First-principles data

PBE+U run on trigonal NaCoAlF₆ [P321] finished: lattice constant a = 8.808 Å, lattice constant c = 4.754 Å
PBE run on rhombohedral Ca₂SiCO₆ [R32] finished: lattice constant a = 5.264 Å, lattice constant c = 16.98 Å, density = 2.644 g/cm³, mean distance to the nearest neighbour = 1.622 Å, shortest distance from C to its first shell of neighbours = 1.305 Å, longest distance from C to its first shell of neighbours = 1.305 Å
LDA run on rhombohedral Li₂NbBiO₆ [R3] finished: lattice constant a = 5.294 Å, lattice constant c = 13.97 Å, density = 6.051 g/cm³, mean distance to the nearest neighbour = 1.999 Å, shortest distance from Li to its first shell of neighbours = 2.077 Å, longest distance from Li to its first shell of neighbours = 2.265 Å
PBEsol run on trigonal GeSiC [P3m1] finished: lattice constant a = 3.299 Å, lattice constant c = 8.713 Å, density = 4.559 g/cm³, mean distance to the nearest neighbour = 2.001 Å
PBE+D3(BJ) run on hexagonal In₂SeS [P6̄m2], biaxially strained by +2% in the (0001) plane finished: lattice constant a = 4.024 Å, lattice constant c = 16.18 Å, density = 4.987 g/cm³, mean distance to the nearest neighbour = 2.610 Å, shortest distance from In to its first shell of neighbours = 2.567 Å, longest distance from In to its first shell of neighbours = 2.796 Å
PBE run on rhombohedral CuAuO₂ [R3̄m] finished: lattice constant a = 3.048 Å, lattice constant c = 18.25 Å, density = 9.919 g/cm³, mean distance to the nearest neighbour = 2.025 Å, shortest distance from O to its first shell of neighbours = 2.022 Å, longest distance from O to its first shell of neighbours = 2.034 Å
PBE+D3(BJ) run on Mo2S2SeTe [P3m1] finished: lattice constant a = 3.259 Å, lattice constant c = 12.62 Å, density = 6.619 g/cm³, mean distance to the nearest neighbour = 2.499 Å
PBEsol run on monoclinic BeHgZn₂Te₄ [C2], biaxially strained by +1.6% in the (001) plane finished: lattice constant a = 8.685 Å, lattice constant b = 24.83 Å, lattice constant c = 6.057 Å, density = 6.201 g/cm³, mean distance to the nearest neighbour = 2.606 Å, shortest distance from Hg to its first shell of neighbours = 2.791 Å